{"compound": "adsorbate-free Pt (111) facet", "system": "surface Pt atom (bonded to 9 Pt, and to C of the adsorbate; 0.1 Å above the adsorbate-free surface's top heavy atom; one of 5 alike) beside the adsorbed product of the step Co(C5H5)(CO)* → Co(C5H5)* + CO* (earlier: CoCp(CO)2 dissociates at its bond to CO), adsorption density 0.94 nm⁻²", "method": "RPBE ΔSCF on r²SCAN+rVV10 geometries", "remark": "its lab check passed, but had no case like this; the program warned about the relaxation's electronic state; the product may have lower forms", "Pt 4f7/2 core-level binding energy relative to EF (calibrated against one experimental peak) [eV]": 71.17, "ΔEB(Pt 4f7/2) relative to the substrate line [eV]": 0.11}